First-principles data

RuO on the (0001) surface of ruthenium precovered with 3.9 oxygen atoms per nm², in-plane cell area 1.02 nm² by r2SCAN+rVV10//rev-vdW-DF2 (remark: the same calculation in rev-vdW-DF2 missed its lab check on clean surfaces) => formation energy relative to Ru(s), H₂O(g) and H₂(g) 2.16 eV, ΔE_ads relative to the clean surface (positive = weaker adsorption) 0.85 eV
bare (0001) face of cobalt, reaction HfCl4 → HfCl3* + Cl* at a full inhibitor layer of ethanol (bound by EtOH → C2H5O* + ½ H2; 5.4 per nm²), less one molecule per cell,, A = 1.47 nm² per cell by r2SCAN+rVV10 (remark: not checked against measurements; the inhibitors move aside, over an unknown barrier; the reference layer relaxed to a lower form; the top may be a constrained point on the way into the layer) => transition-state energy relative to the separated reactants 0.03 eV, change in transition-state energy on inhibition, inhibited minus uninhibited, most favourable site on each surface 2.09 eV
clean amorphous InGaZnO₄, C atom (bonded to 3 H and C; one of 2 alike) of intact adsorbed ZnEt2, adsorbed at a surface density of 0.86 × 10¹⁴ per cm² by PBEsol ΔSCF on r2SCAN+rVV10 geometries (remark: its lab check passed, but had no case like this; one small patch, and a learned potential made the glass; at best metastable, as a reacted form is lower) => C 1s XPS peak position on a binding-energy scale zeroed at the adsorbate-free surface's vacuum level and calibrated with one measured line 290.07 eV
La₃TiBi₅ (#193), r2SCAN-relaxed structure by PBEsol + Boltzmann transport with a constant mean free path (remark: the same calculation in r2SCAN missed its lab check; without dispersion, so weakly bound layers or chains may lie too far apart; the mean Hall coefficient's sign depends on the scattering that is assumed; so anisotropic that a polycrystal's value can lie far from the mean) => ordinary RH (B ∥ a, B → 0, 295 K) 7.42 ×10⁻¹⁰ m³/C, low-field ordinary Hall coeff. (295 K, B ∥ c, n-type negative) -30.7 ×10⁻¹⁰ m³/C, low-field ordinary Hall constant at 295 K, averaged over field directions (positive if hole-like) -5.29 ×10⁻¹⁰ m³/C